Q: What does MEAM (force field) give for Co1 Fe3 Ni1 (space group R3m, rhombohedral) (at p = 1.5 GPa)?
A: The volume is 11 Å³/atom.

Task: estimate the PET-MAD-S 1.6 (machine-learned potential) result for ScGaO3 (space group Pnma) (+1.5% uniaxial strain along [001]).
Answer: volume 10 Å³/atom

Task: estimate the PET-OMAD-S (machine-learned potential) result for Al1 As1 In2 P2 (space group P3m1, trigonal).
Answer: volume 25 Å³/atom

Q: What does PBE+D3 give for Al2 As4 B1 Ga1 (space group Cm, monoclinic) (at p = 1 GPa)?
A: The volume is 21 Å³/atom.